Simulation summary

Calculations on TiNb4Zn (P4/mmm) with DFT-r2SCAN yield an absorption of a small sphere in water (400 to 700 nm) of 13 μm²/μm³ and an absorption of a small sphere in water (700 to 1350 nm) of 3.7 μm²/μm³.
Calculations on La4PtSn8 (Pmm2) with DFT-r2SCAN yield a mean Bader charge (La) of 1.44 e, a mean Bader charge (Pt) of -1.47 e and a mean Bader charge (Sn) of -0.53 e.
Calculations on CaLaCuTeS2 (Cmcm, orthorhombic) with r2SCAN+rVV10 yield a bulk modulus of 43 GPa.
Calculations on Pd2Pt2Zn (Immm, orthorhombic) with DFT-r2SCAN yield a mean Bader basin volume (Pd) of 14.5 Å³, a mean Bader basin volume (Pt) of 17.3 Å³ and a mean Bader basin volume (Zn) of 10.3 Å³.
Calculations on AgGa(SeO3)2 (Pnma, orthorhombic) with DFT-r2SCAN yield a nearest neighbours (Se–O) of 1.69 Å, a nearest neighbours (Ga–O) of 1.93 Å and a nearest neighbours (Ag–O) of 2.56 Å.
Calculations on TaCoNiPt (Pmmm, orthorhombic) with DFT-r2SCAN (remark: metallic, and in good metals electrons carry most of the heat) yield a bulk over shear modulus of 1.95, a longitudinal sound speed of 5.11 km/s, a transverse sound speed of 2.82 km/s, a mean sound speed of 3.14 km/s, a Debye temperature of 396 K and a minimum lattice thermal conductivity of 1.1 W/(m K).
With DFT-r2SCAN, we obtain for shandite-type Pd3Pb2S2 a volume of 20.8 Å³ per atom.
Calculations on Bi2CuAlS5 (Cmc21) with DFT-r2SCAN yield a nearest neighbours (Cu–S) of 2.19 Å, a nearest neighbours (Al–S) of 2.40 Å and a nearest neighbours (Bi–S) of 2.57 Å.